Computed values

In at the Si position (In_Si) (site 3 of 4) in Ir₃RhSi₄ [Pm, #6] (1/16 substitution) was studied in PBEsol, where its density of states within about 0.4 eV of the Fermi level equals 0.359 states/eV per atom.
Al at the Hf position (Al_Hf) in AlB2-type HfB₂ (doped with 25% aluminum) was studied in r2SCAN+SOC, where its density of states within about 0.4 eV of the Fermi level equals 0.109 states/eV per atom.
Zr₄SnC₂Sb [P-6m2, #187] was studied in BEEF-vdW, where its density of states within about 0.4 eV of the Fermi level equals 0.437 states/eV per atom.
Within r2SCAN, BaSnZnSb₂ [Cc, #9] is found to have a density of states within about 0.4 eV of the Fermi level of 0.115 states/eV per atom.
Within PBEsol, ordered Zr₆IrTe₀.₅Se₁.₅ [P-6, #174] is found to have a density of states within about 0.4 eV of the Fermi level of 0.686 states/eV per atom and an energy of mixing from Zr6IrTe2 and Zr6IrSe2 in the P-62m structure of 4.353 meV/atom.
Within r2SCAN+D3(BJ), CuO [I4/m, #87] is found to have a density of states within about 0.4 eV of the Fermi level of 0.527 states/eV per atom.
Within OFR2, Ag2Cu7 [P-31m] is found to have a density of states within about 0.4 eV of the Fermi level of 0.302 states/eV per atom.
Zr₂CuGe₄ [Cmcm, #63] was studied in HISS, where its density of states within about 0.4 eV of the Fermi level equals 0.222 states/eV per atom.